Calculated properties

We ran PBEsol on Cu3TiS2Te2 [Cmm2] (remark: without LO-TO splitting) and found that its maximum zone-center phonon frequency (no LO-TO splitting) is 420 cm^-1.
When NaLi2VO4 [I-42m] is calculated with MS2, the ΔE_f is -2.39 eV per atom.
We ran AM05 on Hg₃S₂Se [C2/c, monoclinic] (remark: doubtful) and found that its directional harmonic mean hole mass ⟨1/m_h*⟩⁻¹ is 0.805 m_0.
We ran r²SCAN on Ga₃PdIr₂ [P4/mmm, tetragonal] and found that its a is 2.918 Å, its length of lattice vector c is 9.947 Å, its ρ is 13.73 g/cm3, its ⟨d_NN⟩ is 2.632 Å and its average nearest-neighbor distance around Ga (CN = 12) is 2.737 Å.
We ran r2SCAN+rVV10 on MoCo [P4/mmm] (on the lattice of MoIr) and found that its N(E) within ~0.2 eV of E_F is 1.028 states/eV per atom, its ⟨v_F⟩ is 4.494 10⁵ m/s, its spin polarisation near the Fermi level is -2.61 % and its maximum spin magnetic moment on a single atom is 1.772 μ_B.
We ran r2SCAN+D3(BJ)-ATM on B19 RhMo (+4.5% shear deformation between [100] and [001]) and found that its N(E) within ~0.2 eV of E_F is 0.707 states/eV per atom, its ⟨v_F⟩ is 5.201 10⁵ m/s, its energy relative to the unstrained structure is 10.25 meV/atom and its stress in shear is 5.073 GPa.
We ran revM11 on Sr2CdSb2 [Cmc21] and found that its calculated min. direct gap is 5.133 eV.
When FeNaO₃ [R3̄, rhombohedral] is calculated with PBEsol, the calculated min. direct gap is 0.845 eV.
We ran r²SCAN on ordered Sn₀.₄Si₀.₃Ge₀.₃ [Cm, monoclinic] (remark: doubtful: the gap is so narrow that the bands may be inverted) and found that its directional harmonic mean hole mass ⟨1/m_h*⟩⁻¹ is 0.059 m_0.
When Ca2Pb3Bi2O2 [P-4m2] is calculated with HSE06 (remark: doubtful), the calculated band gap E_g is 0.28 eV.
Experiment gives unstrained SiC (3C, F-43m) a smallest direct gap of 6.0 eV (298 K). We ran CAM-B3LYP on 3C-SiC (+0.5% biaxial strain parallel to (111)) and found that its calculated min. direct gap is 9.093 eV, its energy relative to the unstrained structure is 0.921 meV/atom and its mean biaxial stress (tension positive) is 3.142 GPa.
When In₂MgSeS₂Te [P1, triclinic] is calculated with mBJ, the electron effective mass m* is 0.30 m_0.
We ran PBEsol on ordered Mo₁.₅W₀.₅N [Pmm2, orthorhombic] (ε_[001] = +2%, uniaxial) and found that its cell volume per atom is 11.9 A^3/atom.
When Zn₂Li₂Ca [I4/mmm, tetragonal] (in the unit cell of CaCu₂Zn₂) is calculated with r²SCAN, the ⟨d_NN⟩ is 2.581 Å and the mean bond length between the Li site and its 5 nearest neighbours is 2.459 Å.
When Ag₃SO₄F [P4̄3m, cubic] (ε_[110] = -1%, uniaxial) is calculated with LDA, the cell volume per atom is 13.0 A^3/atom.
When AuRbKBr₃Cl [Pm, monoclinic] is calculated with HSE06, the ΔE_f is -1.22 eV per atom.
When Mg3PtAu2 [P4/mmm] is calculated with MS-PBEl, the ΔE_f is -0.72 eV per atom.
We ran r2SCAN+D3(BJ) on SbSe₂S₃F [P1, triclinic] (in the unit cell of AsSe₂S₃F) and found that its calculated band gap E_g is 0.59 eV.
We ran PBEsol on A15 AuV₃ [Pm3̄n, cubic] and found that its ΔE_f is -0.09 eV per atom.
We ran evGW0@r2SCAN on RuLaBa₂O₆ [R3̄, rhombohedral] (remark: not the ground state) and found that its calculated band gap E_g is 2.11 eV.
We ran r²SCAN on TiNbV4 [F-43m] and found that its cell volume per atom is 14.9 A^3/atom.
We ran r2SCAN+SOC on Sc₃C₂ [R3̄c, rhombohedral] and found that its ΔE_f is -0.62 eV per atom.
When GaRe₅ [Cmmm, orthorhombic] is calculated with PBEsol, the ρ is 19.08 g/cm3, the ⟨d_NN⟩ is 2.672 Å, the a is 3.943 Å, the cell length b is 11.18 Å, the length of lattice vector c is 3.952 Å and the Re-site bond distance averaged over the first neighbor shell is 2.826 Å.
We ran MACE-MPA-0+D3(BJ) (machine-learned potential) on SnZrTiS₆ [Cm, monoclinic] and found that its cell volume per atom is 21.1 A^3/atom.